Crystal	System	Theory	Remark	Change in standard Gibbs free energy at 25 °C [kJ mol⁻¹]
aqueous conversion of [WO2(C2H3O2)(OH)2(H2O)]⁻ (distorted octahedral, singlet, ligand bound by 1 carboxyl O) to [WO2(C2H3O2)(OH)2]⁻ (octahedral, singlet, ligand bound by 2 carboxyl O)	balanced by liquid water; ligand, in any protonation state: acetate	LC-ωPBE-D3(BJ)/SMD//B3LYP-D4 with no outer waters	not checked against measurements	-8.1
the aqueous conversion of [Ti(C6H6NO6)(OH)(H2O)] (distorted octahedral, singlet, ligand bound by 1 amine N and 3 carboxyl O) to [Ti(C6H7NO6)(OH)2] (octahedral, singlet, ligand bound by 1 amine N and 3 carboxyl O, protonated at carboxyl O)	balanced by liquid water; ligand, in any protonation state: nitrilotriacetate	r2SCAN-D4/SMD//B3LYP-D4 with no outer waters	not checked against measurements	9.7
the aqueous conversion of [InF(H2O)5]²⁺ (octahedral, singlet) to [InF(H2O)7]²⁺ (dodecahedral, singlet)	balanced by liquid water	ωB97M-V/SMD//B3LYP-D4 with no outer waters	not checked against measurements	33.0
aqueous conversion of [Zn(NH3)2(H2O)4]²⁺ (octahedral, singlet) to [Zn(NH3)2(H2O)2]²⁺ (tetrahedral, singlet)	balancing H2O in the liquid state	r2SCAN-D4/SMD//B3LYP-D4 with no outer waters	not checked against measurements	2.4
the aqueous conversion of [MnCl(H2O)5]⁺ (octahedral, sextet) to [MnCl(H2O)4]⁺ (trigonal bipyramidal, sextet)	balanced by liquid water	r2SCAN-D4/SMD//B3LYP-D4 with no outer waters	not checked against measurements	10.5
aqueous conversion of [FeF4(H2O)2]²⁻ (octahedral, quintet) to [FeF4]²⁻ (tetrahedral, quintet)	balancing H2O in the liquid state	ωB97M-V/SMD//B3LYP-D4 with 12 explicit outer waters and a learned potential's vibrations	not checked against measurements; unsure by about 10 kJ/mol; a structure keeps a stray imaginary mode	1.0
the aqueous conversion of [VOF2(H2O)3]⁺ (distorted octahedral, singlet) to [VOF2(H2O)2]⁺ (square pyramidal, singlet)	balanced by liquid water	r2SCAN-D4/SMD//B3LYP-D4 with no outer waters	not checked against measurements	15.3
aqueous conversion of [InF3(H2O)4] (pentagonal bipyramidal, singlet) to [InF3(H2O)3] (octahedral, singlet)	balancing H2O in the liquid state	LC-ωPBE-D3(BJ)/SMD//B3LYP-D4 with no outer waters	not checked against measurements	-27.9
aqueous conversion of [Cu(C2H7NO)(H2O)4]²⁺ (octahedral, doublet, ligand bound by 1 alcohol OH and 1 amine N, protonated at coordinated alcohol O) to [Cu(C2H7NO)(H2O)3]²⁺ (square pyramidal, doublet, ligand bound by 1 alcohol OH and 1 amine N, protonated at coordinated alcohol O)	balanced by liquid water; ligand, in any protonation state: ethanolamine	r2SCAN-D4/SMD//B3LYP-D4 with no outer waters	not checked against measurements	3.8
aqueous conversion of [Ta(C6H5O)(OH)4(H2O)] (octahedral, singlet, ligand bound by 1 phenolic O) to [Ta(C6H5O)(OH)4] (trigonal bipyramidal, singlet, ligand bound by 1 phenolic O)	balanced by liquid water; ligand, in any protonation state: phenolate	LC-ωPBE-D3(BJ)/SMD//B3LYP-D4 with no outer waters	not checked against measurements	16.2
aqueous conversion of [Sn(HO2)(OH)4(H2O)]⁻ (octahedral, singlet, ligand bound by 1 O, protonated at O) to [Sn(HO2)(OH)4]⁻ (trigonal bipyramidal, singlet, ligand bound by 1 O, protonated at O)	balanced by liquid water; ligand, in any protonation state: peroxide	r2SCAN-D4/SMD//B3LYP-D4 with no outer waters	not checked against measurements	3.1
aqueous conversion of [YF4(H2O)3]⁻ (distorted capped trigonal prismatic, singlet) to [YF4(H2O)2]⁻ (octahedral, singlet)	balancing H2O in the liquid state	ωB97M-V/SMD//B3LYP-D4 with no outer waters	not checked against measurements	-15.9
aqueous conversion of [In(C3H6NO2)(H2O)4]²⁺ (octahedral, singlet, ligand bound by 1 amine N and 1 carboxyl O) to [In(C3H7NO2)(OH)(H2O)4]²⁺ (octahedral, singlet, ligand bound by 1 carboxyl O, protonated at amine N)	balanced by liquid water; ligand, in any protonation state: L-alaninate	ωB97M-V/SMD//B3LYP-D4 with 12 explicit outer waters and a learned potential's vibrations	not checked against measurements; unsure by about 10 kJ/mol	6.0
the aqueous conversion of [Ni(C6H8N3O2)(H2O)3]⁺ (octahedral, triplet, ligand bound by 1 amine N, 1 carboxyl O and 1 ring N, protonated at ring N) to [Ni(C6H8N3O2)(H2O)4]⁺ (octahedral, triplet, ligand bound by 1 amine N and 1 ring N, protonated at ring N)	balanced by liquid water; ligand, in any protonation state: L-histidinate	PBE0-D3(BJ)/SMD//B3LYP-D4 with no outer waters	not checked against measurements	18.9
aqueous conversion of [Sn(C2H3N3)(H2O)3]²⁺ (distorted seesaw, singlet, ligand bound by 1 ring N, protonated at ring N) to [Sn(C2H3N3)(H2O)2]²⁺ (trigonal pyramidal, singlet, ligand bound by 1 ring N, protonated at ring N)	balanced by liquid water; ligand, in any protonation state: 1,2,4-triazole	ωB97M-V/SMD//B3LYP-D4 with no outer waters	not checked against measurements	13.1
aqueous conversion of [In(C10H8N2)(H2O)4]³⁺ (octahedral, singlet, ligand bound by 2 ring N) to [In(C10H8N2)(H2O)5]³⁺ (capped trigonal prismatic, singlet, ligand bound by 2 ring N)	balanced by liquid water; ligand, in any protonation state: 2,2′-bipyridine	ωB97M-V/SMD//B3LYP-D4 with 12 explicit outer waters and a learned potential's vibrations	not checked against measurements; unsure by about 10 kJ/mol	29.0
aqueous conversion of [Ru(P2O7)(H2O)4]⁻ (octahedral, doublet, ligand bound by 2 phosphoryl O) to [Ru(H2P2O7)(OH)2(H2O)2]⁻ (octahedral, doublet, ligand bound by 2 phosphoryl O, protonated at phosphoryl O ×2)	balanced by liquid water; ligand, in any protonation state: pyrophosphate	r2SCAN-D4/SMD//B3LYP-D4 with no outer waters	not checked against measurements	-3.8
aqueous conversion of [In(HCO3)(OH)(H2O)4]⁺ (octahedral, singlet, ligand bound by 1 O, protonated at O) to [In(CO3)(H2O)4]⁺ (octahedral, singlet, ligand bound by 2 O)	balanced by liquid water; ligand, in any protonation state: carbonate	r2SCAN-D4/SMD//B3LYP-D4 with no outer waters	not checked against measurements	21.4
aqueous conversion of [Ni(HO2)3(H2O)3]⁻ (octahedral, triplet, ligand bound by 3 O, protonated at O ×3) to [Ni(HO2)2(H2O2)(OH)(H2O)2]⁻ (octahedral, triplet, ligand bound by 2 O and 1 OH, protonated at O ×3 and coordinated O)	balanced by liquid water; ligand, in any protonation state: peroxide	r2SCAN-D4/SMD//B3LYP-D4 with no outer waters	not checked against measurements	4.0
the aqueous conversion of [Fe(C2H6O2)(H2O)4]³⁺ (octahedral, sextet, ligand bound by 2 alcohol OH, protonated at coordinated alcohol O ×2) to [Fe(C2H6O2)(H2O)6]³⁺ (pentagonal bipyramidal, sextet, ligand bound by 1 alcohol OH, protonated at alcohol O and coordinated alcohol O)	balanced by liquid water; ligand, in any protonation state: ethylene glycol	r2SCAN-D4/SMD//B3LYP-D4 with no outer waters	not checked against measurements	21.7
aqueous conversion of [Ta(C4H4O6)(OH)3(H2O)] (distorted octahedral, singlet, ligand bound by 1 alcohol O and 1 carboxyl O, protonated at alcohol O and carboxyl O) to [Ta(C4H3O6)(OH)2(H2O)] (octahedral, singlet, ligand bound by 1 alcohol O and 2 carboxyl O, protonated at alcohol O)	balanced by liquid water; ligand, in any protonation state: L-tartrate	ωB97M-V/SMD//B3LYP-D4 with no outer waters	not checked against measurements	34.5
aqueous conversion of [Zr(C4H3O6)(OH)(H2O)4] (dodecahedral, singlet, ligand bound by 1 alcohol O and 2 carboxyl O, protonated at alcohol O) to [Zr(C4H4O6)(OH)2(H2O)2] (octahedral, singlet, ligand bound by 2 carboxyl O, protonated at alcohol O ×2)	balanced by liquid water; ligand, in any protonation state: L-tartrate	ωB97M-V/SMD//B3LYP-D4 with 12 explicit outer waters and a learned potential's vibrations	not checked against measurements; unsure by about 10 kJ/mol	40.0
aqueous conversion of [MoO2(C2H3O2)(C2H4O2)(OH)(H2O)] (distorted octahedral, singlet, ligand bound by 2 carboxyl O, protonated at carboxyl O) to [MoO2(C2H3O2)2] (octahedral, singlet, ligand bound by 4 carboxyl O)	balanced by liquid water; ligand, in any protonation state: acetate	LC-ωPBE-D3(BJ)/SMD//B3LYP-D4 with no outer waters	not checked against measurements	3.3
aqueous conversion of [Ce(HO2)(H2O)7]³⁺ (distorted capped square antiprismatic, singlet, ligand bound by 1 O and 1 OH, protonated at coordinated O) to [Ce(HO2)(H2O)8]³⁺ (bicapped square antiprismatic, singlet, ligand bound by 1 O and 1 OH, protonated at coordinated O)	balanced by liquid water; ligand, in any protonation state: peroxide	PBE0-D3(BJ)/SMD//B3LYP-D4 with no outer waters	not checked against measurements	23.9